Crystal	Case	Method	Remark	Result
the aqueous oxidation of the Si-Si bond of Si(SiH3)2F-SiH3 (a cluster model of silicon) by H2O2 with NH3	3 further explicit waters, etchant at 1 mol/L, its parts already together, multistep oxidation	LC-ωPBE-D3(BJ)/SMD//B3LYP-D4	this method missed its lab check	G(reactant complex) − G(separated reactants) at 25 °C 26.4 kJ mol⁻¹; G_rel of the intermediate (adduct, 25 °C, separated reactants as reference) 6.2 kJ mol⁻¹; free energy of the second transition state (Si–O bond forming, Si–Si and O–O bonds breaking, hydrogen transfer) with respect to the isolated reactants at 25 °C 52.1 kJ mol⁻¹; ΔG_PC relative to isolated reactants (T = 25 °C) -489.0 kJ mol⁻¹
the aqueous cleavage of the Ge-Ge bond of GeH-Ge at a corner of a ten-atom cage cut from germanium and capped with H, as on a (111) face (a cluster model of germanium) by OH⁻	3 further explicit waters, etchant at 1 mol/L, direct path with no adduct	LC-ωPBE-D3(BJ)/SMD//B3LYP-D4	this method missed its lab check	G(reactant complex) − G(separated reactants) at 25 °C 25.1 kJ mol⁻¹; G(intermediate) − G(separated reactants) at 25 °C (bond broken, new group on the center) 111.7 kJ mol⁻¹; G_rel of the 2nd TS (H transfer, 25 °C, reference: reactants at infinite separation) 139.4 kJ mol⁻¹; ΔG_PC relative to isolated reactants (T = 25 °C) 53.8 kJ mol⁻¹